OH-terminated amorphous SiO2 (4.1 OH nm⁻²), reaction Ru(C6H6)(chd) → Ru(C6H6)* + chd (Ru(C6H6)(chd) = (benzene)(1,3-cyclohexadiene)ruthenium) at a full inhibitor layer of acetic acid (bound by AcOH + OH* → C2H3O2* + H2O; 3.4 per nm²), less one molecule per cell,, lateral cell area 1.45 nm², under 10 Pa of gas | transition-state theory on rev-vdW-DF2//r²SCAN+rVV10 (remark: not checked against measurements; from a constrained structure, not a true saddle; one patch of a glass that a learned potential made; the constraint may raise the top; the slab has a lower form; the true top may be higher; with estimated vibrations) | log10 of the site-normalised net rate (s⁻¹) at 150 °C, parallel reactions not considered -30.7 | log10 of the site-normalised net rate (s⁻¹) at 250 °C, parallel reactions not considered -25.1 | log10 of the site-normalised net rate (s⁻¹) at 350 °C, parallel reactions not considered -21.3
a-Si3N4 with an areal density of 4.3 per nm² for NH2 and 4.3 per nm² for NH, reaction [C4H8O]* + Ru(dmbd)(CO)3 → [C4H8O]Ru(dmbd)(CO)2* + CO (Ru(dmbd)(CO)3 = tricarbonyl(2,3-dimethylbutadiene)ruthenium) at a full inhibitor layer of butanal (bound by butanal → C4H8O*; 0.9 per nm²), lateral cell area 1.16 nm², under 10 Pa of gas | transition-state theory on r²SCAN+rVV10 (remark: not checked against measurements; a spectator ligand has slipped on or left its metal; its edge-sharing tetrahedra may be unusually reactive; no saddle was found; one patch of a glass that a learned potential made; the products lie above the transition state; the slab has a lower form; with estimated vibrations) | log10 of the site-normalised net rate (s⁻¹) at 150 °C, parallel reactions not considered -22.9 | log10 of the site-normalised net rate (s⁻¹) at 250 °C, parallel reactions not considered -18.4 | log10 of the site-normalised net rate (s⁻¹) at 350 °C, parallel reactions not considered -15.4